Simulation summary

## F⁻-induced Si–N bond scission in Si(NH2)(OH)2-NHSiH3 (a cluster representing silicon nitride) in water, 3 additional explicit H₂O, etchant at 1 mol L⁻¹, associative reaction path
ωB97M-V/SMD//B3LYP-D4 results
remark: this method missed its lab check; the change with temperature is unreliable; ωB97M-V's Si-N barriers are far below those from measured etch rates
Gibbs energy barrier at 80 °C (largest rise from the reactants or any minimum reached first): 82.2 kJ/mol
log10 of the Eyring rate per bond in s⁻¹ (80 °C, 1 mol/L of etchant): 0.7

## gaseous MoBr2(CO)3, name: dibromotricarbonylmolybdenum
binary-encounter-Bethe (BEB) theory on Hartree-Fock orbitals with an ωB97M-V threshold results
remark: not checked against measurements; Hartree-Fock's electronic state may differ from DFT's; a ground state's spin is unsure
total electron-impact ionization cross section at 70 eV: 19.1 Å²
total electron-impact ionization cross section at 100 eV: 18.8 Å²
total electron-impact ionization cross section at 200 eV: 15.2 Å²
total electron-impact ionization cross section at 500 eV: 9.13 Å²
total electron-impact ionization cross section at 1000 eV: 5.59 Å²

## hydroxylated m-HfO2(-111) (2.3 terminal OH and 2.3 μ-OH per nm²), band of the antisymmetric Hf-O stretch of O bonded to three Hf (mixed with the skeletal bend at Hf bonded to Cl and six O; one mode per cell) at the reacting site after the step O-H* + HfCl4 → O-HfCl3* + HCl, cell covering 1.3 square nanometres
r2SCAN+rVV10 results
remark: not checked against measurements; the product may have lower forms
infrared intensity (per cell, field normal to the surface): 86 km/mol

## the second transition state in the aqueous cleavage of the Ge-H bond of Ge(GeH3)(OH)2-H (a cluster model of germanium) by water, 3 further explicit waters, in pure water, associative path; at this point: Ge-H breaks and H transfer
B3LYP-D4/C-PCM results
Ge-H distance (bond to the leaving group): 1.820 Å
magnitude of the imaginary frequency: 1035 cm-1

## bare α-Al2O3(0001), etch step (*Br)2(*O)3AlBr → the surface without it + AlBr3(g) (AlBr3 leaving; once the site has reacted with 3 HBr), 1.37 nm² cell
r2SCAN+rVV10 results
remark: not checked against measurements; other bonds change too; the products lie above the transition state; the saddle covers only part of the step
overall barrier (largest rise from any state to a later one, desorption included): 5.86 eV

## free pair of neutral iridium atoms, lowest-lying state found, measured from the free-atom dissociation limit
scalar-relativistic ωB97M-V results
remark: not checked against measurements; lacks spin-orbit coupling, which matters here
interaction energy (1.8 Å apart): 1.650 eV
interaction energy (2 Å apart): -1.747 eV
interaction energy (2.2 Å apart): -2.462 eV

## a-InGaO (In:Ga = 1:1), O atom (bonded to 1 In and 2 Ga; 2.78 Å from the defect) at an O vacancy holding two H (charge 0; as two H on metals; the missing O was bonded to 2 In and 1 Ga; nearest metals Ga at 1.9 Å, In at 2.1 Å, In at 2.2 Å, Ga at 3.6 Å and In at 3.7 Å)
DFT (r2SCAN) results
remark: not checked against measurements; a learned potential made the glass; with the core hole its sign may differ
initial-state O 1s binding-energy shift (relative to its element's mean in the defect-free film): 0.14 eV
initial-state O 1s binding-energy shift (relative to the same atom without the defect): -0.11 eV

## β-Si3N4, C incorporated on the N sublattice neighboring C incorporated on the Si sublattice, charge 0, Cs symmetry, local vibrational mode: the highest of 3, in a phonon gap
DFT (r2SCAN) results
remark: its lab check passed, but had no case like this; may lie within the host's longitudinal optical band
harmonic wavenumber: 768 cm-1
harmonic wavenumber (¹³C in place of ¹²C at both of the defect's C): 765 cm-1
harmonic wavenumber (¹⁵N in place of ¹⁴N at an N 1.55 Å from the defect's C): 765 cm-1

## SiCl2OH adsorbed on Si-terminated hexagonal MoSi2(10-11)
optB88-vdW//rev-vdW-DF2 results
remark: the same calculation in rev-vdW-DF2 missed its lab check
formation energy (against H2O(g), SiH4(g), HCl(g) and H2(g)): -3.68 eV

## TiN(111), with a full layer of O in the places of the next N, and H on one O in three, reaction O-H* + MoO2Br2 → O-MoO2Br* + HBr, 0.93 nm² cell
optB88-vdW//r2SCAN+rVV10 results
remark: not checked against measurements; a structure isn't fully relaxed
reaction energy (from the separated reactants to the adsorbed products): -0.37 eV
reaction energy (from the separated reactants to the separated products): -0.32 eV
desorption energy of the gaseous product: 0.06 eV

## non-crystalline In–Ga–Zn oxide with [In]:[Ga]:[Zn] = 3:1:1, O atom (bonded to 2 In and 1 Ga; 3.63 Å from the defect) at an O vacancy (charge +2; the missing O was bonded to 2 In and 1 Ga; nearest metals Ga at 1.9 Å, In at 2.2 Å, In at 2.2 Å, In at 3.4 Å and In at 3.8 Å)
HSE06 on r2SCAN geometries results
remark: such values missed their lab check; a learned potential made the glass; includes a lasting rearrangement of the glass
quadrupole coupling C_Q of ¹⁷O: 5.29 MHz

## GaN:Zn (layered hexagonal, planarity enforced, Zn = 12.5% of cations, compensating V_N = 4.17% of N sites), zero pressure, one Ga42Zn6N46 SQS
DFT (LDA) results
remark: not checked against measurements
lattice constant a: 3.307 Å
lattice constant c: 4.614 Å

## Mn_Ni substitution at the Σ3 (111)[1-10] STGB in CsCl-type NiAl, solute concentration per unit boundary area: 7.04 nm⁻²
PBEsol + Landauer transport results
remark: the same calculation in r2SCAN missed its lab check on pure metals' clean boundaries; what a magnetic solute adds depends strongly on the functional; may not be converged
specific resistance added to the clean boundary's: 0.525 fΩ m²
specific resistance: 1.20 fΩ m²
mean electron reflection probability: 56.6 %
Landauer conductance per area: 0.4702 ×10¹⁵ S/m²

## intermediate of the gas-phase ligand exchange Al(CH3CH(CH3)O)(CH3)2 + AlCl3 → Al(CH3CH(CH3)O)(CH3)Cl + Al(CH3)Cl2, total spin 0, having both the existing and the new bonds
r2SCAN-D4//ωB97X-D3(BJ) results
remark: not checked against measurements
enthalpy at 298 K relative to the separated reactants: -121.3 kJ/mol

## otherwise hydrogen-covered germanium (001)-(2×1) surface, reaction H2Se(g) → SeH* + H* (dissociative adsorption) at the two atoms of one dimer (bare Ge and bare Ge), cell cross-section 2.56 nm² parallel to the surface
transition-state theory on RPBE//r2SCAN+rVV10 results
remark: r2SCAN+rVV10 missed its lab check on barriers
log10 of the rate of crossing the barrier in s⁻¹ (from the gas at 1 Torr, per free site, 500 °C): 2.3
log10 of the rate constant of crossing the barrier in s⁻¹ (from the adsorbed state, 300 °C): 10.9
log10 of the rate constant of crossing the barrier in s⁻¹ (from the adsorbed state, 400 °C): 11.0
log10 of the rate constant of crossing the barrier in s⁻¹ (from the adsorbed state, 500 °C): 11.1

## the gas-phase dissociation SnHBr3⁻ → SnHBr2 + Br⁻
ωB97M-V//ωB97X-D3(BJ) results
remark: not checked against measurements
dissociation energy at 0 K: 1.89 eV

## pseudomorphic vanadium on niobium (100), 1-monolayer film
r2SCAN+rVV10 results
work function: 3.50 eV
shortest distance from the first layer to substrate Nb: 2.70 Å
Bader charge per atom of the first layer: 0.04 e
magnitude of the top layer's Hirshfeld spin moment per atom: 2.25 μB
top layer's d-band centre relative to the Fermi level: 1.05 eV

## non-crystalline In–Ga–Zn oxide with [In]:[Ga]:[Zn] = 2:1:2, O atom (bonded to 2 In, 1 Ga and 1 Zn; 3.27 Å from the defect) at an O vacancy (charge +2; the missing O was bonded to 3 In and 1 Zn; nearest metals In at 2.1 Å, Zn at 2.1 Å, In at 2.3 Å, In at 2.7 Å and In at 3.3 Å)
DFT (r2SCAN) results
remark: such values missed their lab check; a learned potential made the glass; the sign means little, as η is near 1
quadrupole coupling C_Q of ¹⁷O: -1.38 MHz
field-gradient asymmetry η: 0.97

## Zr2Ni3Si4 (space group #64), structure optimized with r2SCAN, axes chosen so that b > c > a
LAK results
product ρλ of resistivity and mean free path (constant mean free path, along a): 15.0 ×10⁻¹⁶ Ω m²
product ρλ of resistivity and mean free path (constant mean free path, along b): 38.8 ×10⁻¹⁶ Ω m²
product ρλ of resistivity and mean free path (constant mean free path, along c): 19.8 ×10⁻¹⁶ Ω m²
product ρλ of resistivity and mean free path (constant mean free path, from the conductivity's mean over directions): 21.0 ×10⁻¹⁶ Ω m²

## H-covered 2×2 AlN(0001) with adsorbed N adatoms, reaction InCH3(g) → InCH3* (adsorption of a growth species), cell cross-section 1.00 nm² parallel to the surface
RPBE//r2SCAN+rVV10 results
remark: not checked against measurements; a bond of the slab itself opens
adsorption energy (negative if bound): -0.70 eV

## isolated Au atom on free-standing monolayer octahedral (1T) PtSe2 with one Pt site vacant, adsorption from the upper side, 47 sheet atoms per supercell
HSE06+rVV10 on r2SCAN+rVV10 geometries results
remark: the spin state depends on the k-mesh
highest filled level relative to the vacuum (on the atom's side): -5.28 eV
lowest empty level relative to the vacuum (on the atom's side): -4.73 eV

## free-standing (010) slab of polar orthorhombic (Pca21) ZrO2 with 5 cation layers, bulk polarization along c, pristine surfaces
HSE06 on r2SCAN+rVV10 geometries results
remark: not checked against measurements; it may have no barrier to the lower form; only metastable
surface energy (mean of both faces): 1.82 J/m²
energy relative to the bulk monoclinic (P21/c) phase: 671.1 meV per cation
magnitude of the difference between its faces' vacuum levels: 0.06 eV

## CHC/Mo(110), 1.12 nm² of surface per periodic cell
r2SCAN+rVV10//rev-vdW-DF2 results
remark: a forced packing, past saturation
mean formation energy per adsorbate (8.0 per nm², against CH4(g) and H2(g)): 2.16 eV

## gas-phase reaction HfCp2Me2 + H2O → HfCpMe2(OH) + CpH
r2SCAN-D4//PBE0-D3(BJ) results
remark: not checked against measurements; the barrier from the reactants' complex may be much higher
activation enthalpy at 298 K (one step, from separated reactants): 67.5 kJ/mol

## gaseous CoCp(CO)(PH3), name: carbonyl(cyclopentadienyl)(phosphine)cobalt
B2GP-PLYP-D3(BJ)//ωB97X-D3(BJ) results
remark: not checked against measurements
anion vertical detachment energy: 1.04 eV

## non-crystalline In–Ga–Zn oxide with [In]:[Ga]:[Zn] = 1:1:2, O atom (neighbours Ga at 1.89 Å (which has 4 O), Zn at 1.98 Å (4 O), In at 2.03 Å (4 O)), non-defective cell, melt-quench realization 4
HSE06 ΔSCF on r2SCAN geometries results
remark: not checked against measurements; a learned potential made the glass
core-level O 1s binding-energy shift (relative to its element's mean in the defect-free film): 0.31 eV

## bare Cu(111), ordered monolayer of the thiol C7H8S (R-SH → RS* + ½ H2, R = benzyl), 4.55 molecules per nm², 2 per cell
r2SCAN+rVV10 on rev-vdW-DF2 geometries results
remark: not checked against measurements; without the metal adatoms that real thiolates bind
reaction energy per molecule (from the uncoated surface and the gas, negative if favourable): -1.80 eV

## the reaction Co(CO)3(NO)* → Co(CO)3* + NO* on Si-terminated CoSi2(111) precovered with 16.1 Si per nm², 1.12 nm² cell
r2SCAN+rVV10//rev-vdW-DF2 results
remark: the same calculation in rev-vdW-DF2 missed its lab check on clean surfaces' barriers
activation barrier from the adsorbed reactant: 1.09 eV
reverse activation barrier from the separately adsorbed products: 0.79 eV
energy of the transition state relative to the gas-phase reactant: 0.00 eV

## aqueous Si(OH)3-C(SiH3)3 + H2O reaction (Si–C cleavage, cluster model of SiC or SiCO), microsolvated by 3 additional waters, in pure water, direct adduct-free channel
r2SCAN-D4/SMD//B3LYP-D4 results
remark: this method missed its lab check
Gibbs energy barrier at 25 °C (largest rise from the reactants or any minimum reached first): 108.8 kJ/mol
log10 of the Eyring rate per bond in s⁻¹ (25 °C, in pure water): -6.3

## the aqueous equilibrium [Si(H2SiO4)(OH)3]⁻ + H4SiO4 ⇌ [Si(H2SiO4)(H3SiO4)(OH)2]⁻ + H2O, ligand, in any protonation state: silicate
r2SCAN-D4/SMD//B3LYP-D4 with no outer waters results
remark: not checked against measurements, and ωB97M-V/SMD's mean absolute error on binding constants is 8.1 log units
log10 of the equilibrium constant at 25 °C: 5.0

## Zr in place of one Ru atom 4.3 Å below the Al-terminated RuAl(100) surface
RPBE on rescaled rev-vdW-DF2 geometries results
remark: the same calculation in rev-vdW-DF2 missed its lab check on pure metals
substitution energy (Zr taken from solid Zr, Ru returned to solid Ru): 0.25 eV

## dissociative electron attachment to gas-phase Co(CO)2(NO)(OH2) producing Co(CO)2(NO)⁻ and H2O
r2SCAN-D4//ωB97X-D3(BJ) results
remark: not checked against measurements
thermochemical threshold energy at 0 K: -1.44 eV